HfZrSe3Te in P3m1, #156, under biaxial strain of +1% in the (0001) plane; r²SCAN+D3(BJ); lattice parameter along the a axis: 3.853 Å; c: 12.62 Å; mass per unit volume: 6.491 g/cc; mean nearest-neighbour (NN) spacing: 2.719 Å; shortest Se nearest-neighbour distance: 2.659 Å; distance from selenium to the furthest atom in its first coordination sphere: 2.705 Å
RbKFeF4 in P4/mmm; PBE+U; lattice parameter along the a axis: 4.270 Å; c: 13.46 Å